First-principles data

Crystal & Symmetry & System & Theory & Remark & Result \\
\hline
rutile SnO2 & P42/mnm & Sc on Sn's site, net spin 2 μB at charge +1 and 1 μB at charge 0 & DD-r²SCAN & such values missed their lab check & effective mode energy in charge state +1, one-dimensional +1/0 configuration coordinate 28 meV; Franck–Condon relaxation energy in charge state 0 after a vertical transition from charge state +1 1.40 eV; Huang–Rhys factor for lattice relaxation after the charge-state change +1 → 0, evaluated in charge state 0 39; effective mode energy in charge state 0, one-dimensional +1/0 configuration coordinate 32 meV; emission bandwidth at 0 K for electron capture by a center of charge +1 0.55 eV \\
zinc-blende GaP & - & Ge$_{P}$, total magnetization (μB): 1 for q = 0, 0 for q = -1 & HISS & such values missed their lab check & effective mode energy in charge state 0, one-dimensional 0/-1 configuration coordinate 21 meV; Franck–Condon relaxation energy in charge state -1 after a vertical transition from charge state 0 0.33 eV; Huang–Rhys factor for lattice relaxation after the charge-state change 0 → -1, evaluated in charge state -1 11; effective mode energy in charge state -1, one-dimensional 0/-1 configuration coordinate 28 meV; emission bandwidth at 0 K for electron capture by a center of charge 0 0.24 eV \\
wurtzite GaN & P6$_3$mc & V$_{Ga}$–Cd$_{Ga}$ complex, total magnetization (μB): 2 for q = +2, 1 for q = +1 & DFT (r2SCAN) & the same atoms are lower as another defect; one charge would lose its carrier to a band; such values missed their lab check & effective mode energy in charge state +2, one-dimensional +2/+1 configuration coordinate 31 meV; Franck–Condon relaxation energy in charge state +1 after a vertical transition from charge state +2 0.44 eV; Huang–Rhys factor for lattice relaxation after the charge-state change +2 → +1, evaluated in charge state +1 12; effective mode energy in charge state +1, one-dimensional +2/+1 configuration coordinate 29 meV; emission bandwidth at 0 K for electron capture by a center of charge +2 0.33 eV \\
tetragonal SrTiO$_3$ & - & Cd$_{Ti}$, spin-polarized, total moment 1 μB at charge state +1 and 0 μB at charge state 0, not the lowest-energy structure but a metastable one at charge state 0 & hybrid DFT (HSE06) & depends on the cell's size; may include a distortion of the host itself; such values missed their lab check & effective mode energy in charge state +1, one-dimensional +1/0 configuration coordinate 30 meV; Franck–Condon relaxation energy in charge state 0 after a vertical transition from charge state +1 1.53 eV; Huang–Rhys factor for lattice relaxation after the charge-state change +1 → 0, evaluated in charge state 0 44; effective mode energy in charge state 0, one-dimensional +1/0 configuration coordinate 30 meV; emission bandwidth at 0 K for electron capture by a center of charge +1 0.62 eV \\
rutile TiO$_2$ & P4$_2$/mnm & Ru$_{Ti}$, total magnetization (μB): 1 for q = +3, 2 for q = +2 & DFT (r2SCAN) & depends on the cell's size; such values missed their lab check & effective mode energy in charge state +3, one-dimensional +3/+2 configuration coordinate 23 meV; Franck–Condon relaxation energy in charge state +2 after a vertical transition from charge state +3 0.58 eV; Huang–Rhys factor for lattice relaxation after the charge-state change +3 → +2, evaluated in charge state +2 16; effective mode energy in charge state +2, one-dimensional +3/+2 configuration coordinate 24 meV; emission bandwidth at 0 K for electron capture by a center of charge +3 0.42 eV \\
InGaZnO$_4$ & P2/m & F$_{i}$–Li$_{Zn}$ complex, cation-ordered structure, total magnetic moment 3 μB for q = +1 and 2 μB for q = 0, metastable configuration at q = 0 & DD-r²SCAN & the same atoms are lower as another defect; such values missed their lab check & effective mode energy in charge state +1, one-dimensional +1/0 configuration coordinate 24 meV; Franck–Condon relaxation energy in charge state 0 after a vertical transition from charge state +1 1.49 eV; Huang–Rhys factor for lattice relaxation after the charge-state change +1 → 0, evaluated in charge state 0 44; effective mode energy in charge state 0, one-dimensional +1/0 configuration coordinate 31 meV; emission bandwidth at 0 K for electron capture by a center of charge +1 0.53 eV \\
rutile GeO$_2$ & P4$_2$/mnm & Cu$_{Ge}$, total magnetization (μB): 3 for q = 0, 2 for q = -1 & DD-r²SCAN & such values missed their lab check & effective mode energy in charge state 0, one-dimensional 0/-1 configuration coordinate 38 meV; Franck–Condon relaxation energy in charge state -1 after a vertical transition from charge state 0 1.27 eV; Huang–Rhys factor for lattice relaxation after the charge-state change 0 → -1, evaluated in charge state -1 26; effective mode energy in charge state -1, one-dimensional 0/-1 configuration coordinate 42 meV; emission bandwidth at 0 K for electron capture by a center of charge 0 0.59 eV \\
HfSiO4 & I41/amd & Sc on Hf's site, net spin 2 μB at charge +1 and 1 μB at charge 0 & hybrid DFT (HSE06) & the same atoms are lower as another defect; such values missed their lab check & effective mode energy in charge state +1, one-dimensional +1/0 configuration coordinate 31 meV; Franck–Condon relaxation energy in charge state 0 after a vertical transition from charge state +1 1.21 eV; Huang–Rhys factor for lattice relaxation after the charge-state change +1 → 0, evaluated in charge state 0 26; effective mode energy in charge state 0, one-dimensional +1/0 configuration coordinate 39 meV; emission bandwidth at 0 K for electron capture by a center of charge +1 0.53 eV \\